First-principles data

GeZnSSe (P-6m2), external pressure of 1.5 GPa / rev-vdW-DF2 / directionally averaged hole effective mass (harmonic mean): 0.499 m₀
platinum ditelluride, sheet, uniaxially strained by +0.75% along a shortest lattice vector / PBE / EA: 4.06 eV
titanium aluminium carbide 312 MAX phase, (0001) plane strained biaxially by +1% / r2SCAN / density of electronic states g(E) within roughly 0.4 eV on either side of the Fermi level: 0.288 states/eV per atom
tin manganese iron oxide (SnMnFe$_{3}$O$_{7}$) (P6$_{3}$) / PBE+U / heat of formation: -1.65 eV per atom
α-Ti (P63/mmc) / PET-OMat-S (machine-learned potential) (remark: without LO-TO splitting) / top zone-centre optical mode: 241 cm-1
ordered NaCl$_{0.5}$I$_{0.5}$ (R-3m) / MACE-MPA-0 (machine-learned potential) / mean atomic volume: 29.0 Å³/atom
IrPtSi2 (Pmn21), +4.5% shear strain between [010] and [100] / PBEsol / mean nearest-neighbour distance: 2.395 Å / shortest Pt–neighbor distance in the first coordination shell: 2.400 Å / maximum first-shell bond length around platinum: 2.984 Å
indium copper oxide (In$_{3}$Cu$_{5}$O$_{4}$) (C2/m) / PBE / unit-cell parameter a: 7.936 Å / b-axis lattice constant: 5.965 Å / unit-cell edge length c: 9.110 Å / density ρ: 5.671 g/cc / mean nearest-neighbour distance: 2.002 Å / cell angle beta (conventional cell): 99.60 deg